We ran GGA-PBEsol on a (001) film of LiAg (about 9 Å thick, with Cd for the outermost Ag) (remark: doubtful) and found that its density of states N(E) averaged over approximately EF ± 0.2 eV is 0.501 states/eV per atom. When a SnC(001) slab (#58) (thickness t = 5.3 Å) is calculated with PW91, the density of states N(E) averaged over approximately EF ± 0.2 eV is 0.478 states/eV per atom. When a Zr4PtZn(100) slab (#12) (thickness t = 10.7 Å) is calculated with LDA, the density of states N(E) averaged over approximately EF ± 0.2 eV is 1.146 states/eV per atom. When Nb4As3P (Cm) is calculated with r²SCAN, the density of states N(E) averaged over approximately EF ± 0.2 eV is 0.143 states/eV per atom. When a (001)-cut slab of WMo2 (~13 Å thick ({110} of the parent cubic lattice), outermost Mo replaced by Co) is calculated with PW91, the density of states N(E) averaged over approximately EF ± 0.2 eV is 1.081 states/eV per atom, the spin polarization P close to the Fermi level is -33.57 % and the largest local magnetic moment (spin contribution) is 1.120 μB. We ran GGA-PBE on the (010) surface of BaN2 (C2/c) (8.7 Å film) and found that its density of states N(E) averaged over approximately EF ± 0.2 eV is 0.509 states/eV per atom. We ran GGA-PBEsol on a lonsdaleite-type Sn(0001) slab (hydrogen-terminated film, 15.1 Å thick) and found that its density of states N(E) averaged over approximately EF ± 0.2 eV is 0.028 states/eV per atom and its surface energy referenced to the bulk and molecular H2 is 0.374 J m-2. When a RuO2(100) slab (#136) (thickness t = 11.2 Å) is calculated with GGA-PBE, the density of states N(E) averaged over approximately EF ± 0.2 eV is 0.623 states/eV per atom.